interstitial Si near the interface of HfO2/SiO2 on Si(001), 1.7 Å into the amorphous SiO2 from interface 2, the first interface of SiO2 with HfO2, bonded to 2 O at charge +2, bonded to 3 O + 1 Si at charge 0 by hybrid DFT (HSE06) (remark: one site in one model; one charge is only metastable; includes a wider rearrangement of the stack; not converged with the cell's size; this method missed its lab check) -> (+2/+1) charge transition level above the Si VBM 1.22 eV, separation of the Si conduction-band bottom from the +2/+1 charge-state transition level, E_CBM − ε -0.09 eV, defect level (+2/+1) above EV of a-SiO2 4.85 eV, energy from the +2/+1 transition level up to the amorphous SiO2 CBM 2.63 eV, defect level (+2/+1) above EV of a-HfO2 4.42 eV, energy from the +2/+1 transition level up to the amorphous HfO2 CBM 1.14 eV